{"compound": "V2Se5", "space_group": "Pmmn", "method": "r²SCAN", "harmonic mean of the directional hole effective masses [m₀]": 0.744, "median optical excitation energy [eV]": 2.035}
{"compound": "C32H34N2O2S2", "space_group": "P-1", "method": "r2SCAN+D3(BJ)", "remark": "doubtful", "harmonic mean of the directional hole effective masses [m₀]": 5.606}
{"compound": "GeSb4S7", "space_group": "P-3m1", "system": "+1.5% biaxial strain in the (0001) plane", "method": "rev-vdW-DF2", "remark": "doubtful: the gap is so narrow that the bands may be inverted", "harmonic mean of the directional hole effective masses [m₀]": 0.330}
{"compound": "PbGeBr₄", "space_group": "P2/m", "method": "optB88-vdW", "harmonic mean of the directional hole effective masses [m₀]": 1.002}
{"compound": "CsNa₄H₅", "space_group": "R3̄m", "method": "LDA", "harmonic mean of the directional hole effective masses [m₀]": 1.288}
{"compound": "Al₂TeO₆", "space_group": "P3̄1m", "system": "+3% biaxial strain in the (11-20) plane, other dimensions held", "method": "LDA", "remark": "doubtful", "harmonic mean of the directional hole effective masses [m₀]": 0.798}
{"compound": "C₈H₁₈N₂Te₄", "space_group": "C2/m", "system": "at 1 GPa", "method": "r2SCAN+D3(BJ)", "harmonic mean of the directional hole effective masses [m₀]": 3.201}
{"compound": "AgGdOTe", "space_group": "P4/nmm", "method": "r²SCAN", "remark": "doubtful", "harmonic mean of the directional hole effective masses [m₀]": 0.404}
{"compound": "UO₂H₂", "space_group": "R3̄m", "method": "LDA", "harmonic mean of the directional hole effective masses [m₀]": 0.709}
{"compound": "Sn2TiO4", "space_group": "P42/mbc", "system": "+4.5% biaxial strain in the (001) plane, other dimensions held", "method": "r²SCAN", "harmonic mean of the directional hole effective masses [m₀]": 1.003, "strain energy [meV per atom]": 26.97, "average in-plane normal stress (+ tensile, − compressive) [GPa]": 5.829}
{"compound": "C₁₈H₄F₄N₄O₄", "space_group": "P1̄", "method": "rVV10", "harmonic mean of the directional hole effective masses [m₀]": 5.219}
{"compound": "MgCdZn5O7", "space_group": "R3m", "method": "SG4", "harmonic mean of the directional hole effective masses [m₀]": 0.462}
{"compound": "LiReO4", "space_group": "I41cd", "method": "MVS", "remark": "doubtful", "harmonic mean of the directional hole effective masses [m₀]": 6.921}
{"compound": "AgLuSSe", "space_group": "C2/m", "method": "TM", "harmonic mean of the directional hole effective masses [m₀]": 0.370}
{"compound": "C₂₆H₈Br₂F₁₄N₂O₄", "space_group": "P1̄", "method": "r2SCAN+D4", "remark": "doubtful", "harmonic mean of the directional hole effective masses [m₀]": 4.449}
{"compound": "ZrSn2S6", "space_group": "P-31m", "system": "P-31m order with 33% unlike pairs", "method": "EV93", "harmonic mean of the directional hole effective masses [m₀]": 1.229}